First-principles data

* Ba2PdP2 (Immm): HSE06 calculated band-gap energy 0.0 eV
* Li2CdO2 (Fdd2): r2SCAN volume per atom 11 Å^3/atom
* B-phase VO2: r²SCAN+U volumetric mass density 4.03 g/cm^3, energy above the lowest-energy combination of other phases 8 meV/atom, D(EF) 0.25 per eV per atom [measured: density 4.05 g/cm³ (VO2(B))]
* Cs5RbPdTe2 (I-4m2): PBE ΔHf -0.7 eV per atom